DFT results

| compound | system | functional | remark | result |
|---|---|---|---|---|
| HfSe$_{2}$-supported HfSSe layer (Se-Hf-S bottom to top) in the registry halfway between AbC AcB and AbC BaC | stacking written from the bottom layer up, anion sites capitalized, lattice mismatch fully accommodated by strain | LDA | not checked against measurements; rough, as the gap is nearly or fully closed | E$_{tot}$ − E$_{tot}$(AbC AcB stacking) 14.62 meV per unit cell; vertical separation between the closest atomic planes of neighboring layers 3.065 angstrom; ΔV (top vacuum − bottom vacuum) 59.5 mV |
| amorphous Ga-Zn oxide (Ga:Zn = 1:1) | Ga atom (neighbours O at 1.82, 1.87 and 1.92 Å; H at 1.54 Å; nearest metal Zn at 2.96 Å; 1.54 Å from the defect) at an O vacancy holding one H (charge -1; as H on metal; the missing O was bonded to 2 Ga and 1 Zn; nearest metals Zn at 1.7 Å, Ga at 1.7 Å, Ga at 2.1 Å, Zn at 3.4 Å and Ga at 3.5 Å) | r2SCAN | not checked against measurements; a learned potential made the glass; metals trap two of the electrons; without the cell's charged background, about 0.2 eV higher per unit of positive charge; with the core hole its sign may differ | initial-state chemical shift of the Ga 1s binding energy from its mean in the defect-free film -0.12 eV; ΔE$_{B}$(Ga 1s, initial state) with respect to the same site in the defect-free cell -0.05 eV |